First-principles data

compound & space group & system & theory & remark & result \\
\hline
W2MoVSe8 & Pmm2 & point defect Vac_W^× (site 1 of 2), 24-atom supercell & PBEsol+DMFT & - & long-time d-shell moment in the paramagnet (maximum over sites) 0.396 μB; largest instantaneous d-electron local moment 1.855 μB \\
NbMoN2 & P63/mmc & - & PBEsol+DMFT & - & long-time d-shell moment in the paramagnet (maximum over sites) 0.096 μB; largest instantaneous d-electron local moment 1.653 μB \\
NaRhSe2 & R-3m & (11-20) surface, 3.8 Å film & PBEsol+DMFT & - & long-time d-shell moment in the paramagnet (maximum over sites) 0.158 μB; largest instantaneous d-electron local moment 1.324 μB; quasiparticle mass enhancement factor m*/m_b 1.127 \\
MoVS2Se2 & P-6m2 & point defect Se_S^×, 24-atom supercell & PBEsol+DMFT & - & long-time d-shell moment in the paramagnet (maximum over sites) 0.542 μB; largest instantaneous d-electron local moment 1.835 μB \\
Fe3In4 & C2/m & - & PBEsol+DMFT & - & long-time d-shell moment in the paramagnet (maximum over sites) 2.340 μB; largest instantaneous d-electron local moment 2.601 μB \\
CoNi2Zn(11-20) surface & R-3m & t_film = 5.0 Å & PBEsol+DMFT & - & long-time d-shell moment in the paramagnet (maximum over sites) 1.520 μB; largest instantaneous d-electron local moment 1.831 μB; quasiparticle mass enhancement factor m*/m_b 3.472 \\
Mn2CoSb & F-43m & neutral Mn-on-Co antisite, 32-atom cell & PBEsol+DMFT & - & long-time d-shell moment in the paramagnet (maximum over sites) 3.308 μB; largest instantaneous d-electron local moment 3.497 μB \\
stannite-type Cu2CdGeTe4 & - & point defect Ni_Cu, substituted fraction x = 1/8 & PBEsol+DMFT & - & long-time d-shell moment in the paramagnet (maximum over sites) 0.824 μB; largest instantaneous d-electron local moment 1.040 μB \\
Mn2FeGa & P4/mmm & - & PBEsol+DMFT & - & long-time d-shell moment in the paramagnet (maximum over sites) 2.062 μB; largest instantaneous d-electron local moment 2.728 μB \\
NaRuPb2O6 & P21/c & - & PBEsol+DMFT & - & long-time d-shell moment in the paramagnet (maximum over sites) 1.041 μB; largest instantaneous d-electron local moment 1.852 μB \\
Fe3Sn & Fm-3m & point defect Zn_Fe (next to 4 Fe and 4 Sn), 16.7% Zn doping & PBEsol+DMFT & - & long-time d-shell moment in the paramagnet (maximum over sites) 2.051 μB; largest instantaneous d-electron local moment 2.422 μB \\
Ta3Mo & P4/nmm & point defect V_Ta^× (next to 4 Mo and 10 Ta), 32-atom supercell & PBEsol+DMFT & - & long-time d-shell moment in the paramagnet (maximum over sites) 0.127 μB; largest instantaneous d-electron local moment 1.747 μB \\
W7Mo5 & Cmmm & - & PBEsol+DMFT & - & long-time d-shell moment in the paramagnet (maximum over sites) 0.032 μB; largest instantaneous d-electron local moment 1.732 μB \\
ScZnCrO4 & Imma & - & PBEsol+DMFT & - & long-time d-shell moment in the paramagnet (maximum over sites) 2.909 μB; largest instantaneous d-electron local moment 3.052 μB \\
LaRh3In4 & Im-3m & - & PBEsol+DMFT & - & long-time d-shell moment in the paramagnet (maximum over sites) 0.147 μB; largest instantaneous d-electron local moment 1.200 μB; quasiparticle mass enhancement factor m*/m_b 1.137 \\
Ni2Mo3O8 & P63mc & point defect Nb_Mo, substituted fraction x = 1/6 & PBEsol+DMFT & - & long-time d-shell moment in the paramagnet (maximum over sites) 1.899 μB; largest instantaneous d-electron local moment 1.935 μB \\
Ta3VN3 & Fmm2 & - & PBEsol+DMFT & - & long-time d-shell moment in the paramagnet (maximum over sites) 0.813 μB; largest instantaneous d-electron local moment 1.946 μB; quasiparticle mass enhancement factor m*/m_b 1.699 \\
Hf4NbC5(100) surface & I4/m & t_film = 3.6 Å & PBEsol+DMFT & - & long-time d-shell moment in the paramagnet (maximum over sites) 0.810 μB; largest instantaneous d-electron local moment 1.743 μB \\
δ-WN & P-6m2 & Ti substituting for W, 1 in 18 & PBEsol+DMFT & - & long-time d-shell moment in the paramagnet (maximum over sites) 0.085 μB; largest instantaneous d-electron local moment 1.438 μB \\
VSiTe & P4/nmm & isolated sheet, 3-layer & PBEsol+DMFT & - & long-time d-shell moment in the paramagnet (maximum over sites) 0.334 μB; largest instantaneous d-electron local moment 1.899 μB; quasiparticle mass enhancement factor m*/m_b 1.320 \\
NiAu4 & I4/m & - & PBEsol+DMFT & - & long-time d-shell moment in the paramagnet (maximum over sites) 0.462 μB; largest instantaneous d-electron local moment 1.010 μB; quasiparticle mass enhancement factor m*/m_b 2.188 \\
MoPd6Al & P4/mmm & - & PBEsol+DMFT & - & long-time d-shell moment in the paramagnet (maximum over sites) 0.762 μB; largest instantaneous d-electron local moment 1.971 μB \\
Ti2CrN3 & C2/m & Bi substituting for Ti (site 2 of 3), 25% Bi & PBEsol+DMFT & - & long-time d-shell moment in the paramagnet (maximum over sites) 2.852 μB; largest instantaneous d-electron local moment 3.111 μB \\
MnSb2Te4 & P-1 & - & PBEsol+DMFT & not the ground state & long-time d-shell moment in the paramagnet (maximum over sites) 4.690 μB; largest instantaneous d-electron local moment 4.726 μB \\
Ti4MnSe8 & I-4m2 & - & PBEsol+DMFT & - & long-time d-shell moment in the paramagnet (maximum over sites) 4.304 μB; largest instantaneous d-electron local moment 4.368 μB \\
La2Ni4GeP3 & Cmm2 & - & PBEsol+DMFT & - & long-time d-shell moment in the paramagnet (maximum over sites) 0.052 μB; largest instantaneous d-electron local moment 0.990 μB \\
Co8In(001) surface & I4/mmm & t_film = 5.3 Å & PBEsol+DMFT & - & long-time d-shell moment in the paramagnet (maximum over sites) 1.505 μB; largest instantaneous d-electron local moment 1.826 μB; quasiparticle mass enhancement factor m*/m_b 4.181 \\
Ti6IrGe2 & P-62m & - & PBEsol+DMFT & - & long-time d-shell moment in the paramagnet (maximum over sites) 0.221 μB; largest instantaneous d-electron local moment 1.663 μB \\
MoSSe & Pnnm & - & PBEsol+DMFT & - & long-time d-shell moment in the paramagnet (maximum over sites) 0.000 μB; largest instantaneous d-electron local moment 1.733 μB \\
La2PdZnO6 & R-3 & point defect Pd_La^×, 30-atom supercell & PBEsol+DMFT & - & long-time d-shell moment in the paramagnet (maximum over sites) 0.791 μB; largest instantaneous d-electron local moment 1.218 μB \\
Mn2IrCo2NiGa2 & P-4m2 & - & PBEsol+DMFT & - & long-time d-shell moment in the paramagnet (maximum over sites) 3.505 μB; largest instantaneous d-electron local moment 3.676 μB \\
CoPt4Cu3 & P1 & - & PBEsol+DMFT & - & long-time d-shell moment in the paramagnet (maximum over sites) 1.421 μB; largest instantaneous d-electron local moment 1.804 μB; quasiparticle mass enhancement factor m*/m_b 2.206 \\